bare amorphous InGaZnO4, surface In atom (bonded to 3 O, and to N of the adsorbate; 0.7 Å below the adsorbate-free surface's top heavy atom) beside intact adsorbed SiH3(NiPr2), coverage 0.86 per nm² by PBEsol ΔSCF on r²SCAN+rVV10 geometries (remark: its lab check passed, but had no case like this; one small patch, and a learned potential made the glass; partly dissociated, with a bond stretched by over 18%; its calibration, in a metal, may not carry over; at best metastable, as a reacted form is lower; a bond of the surface opens) → In 3d5/2 binding energy (referenced to the vacuum level of the adsorbate-free surface, calibrated to one measured line) 450.82 eV
surface-fluorinated (111)-oriented bixbyite In$_{2}$O$_{3}$ (fluorine areal density 10.1 nm⁻²), surface In atom (bonded to 4 F and 2 O; 1.3 Å below the surface's top heavy atom) by r²SCAN ΔSCF on r²SCAN+rVV10 geometries (remark: its lab check passed, but had no case like this; one of several forms of this termination; its calibration, in a metal, may not carry over) → In 3d5/2 XPS binding energy on the vacuum scale with single-line experimental calibration 451.68 eV